Computed values

formula; symmetry; functional; splitting of the top two valence bands [eV]
Cs2GeCl4; I4/mmm, tetragonal; r2SCAN+rVV10; 2.41
C9H14N4O4; P21, monoclinic; r2SCAN+rVV10; 0.00
lithium niobium oxide (LiNb3O8); P21/c, monoclinic; r2SCAN; 0.00
strontium hafnium phosphide (Sr4HfP4); P-43n, cubic; r2SCAN+rVV10; 0.00
Ag6BrF7; R3, rhombohedral; r2SCAN; 0.00
lanthanum titanium niobium oxide (LaTiNbO6); P-31c, trigonal; r2SCAN; 0.01
C6H4Cl8N2P4; P21/c, monoclinic; r2SCAN+rVV10; 0.10
silver bismuth indium sulfide (AgBiIn4S8); R3m, rhombohedral; r2SCAN; 0.28